Calculations on SrCuZnAs2 [F222] (F222-ordered) with vdW-DF2 (remark: doubtful: it includes the strain energy of another functional's geometry) yield an E_f of -0.44 eV per atom.
Calculations on ordered Cs0.75K0.25F [R3m] with r²SCAN yield an E_f of -2.85 eV per atom.